Computed values

Within r2SCAN, Nb3Rh (Pm-3n) is found to have a resistivity ρ at 300 K of 31.9 micro-ohm cm. tetragonal Ga2YLa (P4/mmm) was studied in PBEsol, where its resistivity ρ at 300 K equals 36.3 micro-ohm cm. Within r2SCAN, orthorhombic Rh3Pt (Pmm2) (on the lattice of PtAu3) (remark: doubtful) is found to have a resistivity ρ at 300 K of 78.3 micro-ohm cm. Within r2SCAN, tetragonal RuTiBaAs2 (I-4m2) is found to have a resistivity ρ at 300 K of 51.5 micro-ohm cm.